formula	space group	functional	DOS near EF (about ±0.2 eV) [states/eV per atom]
D019 InTi₃	P6₃/mmc	AM05	0.995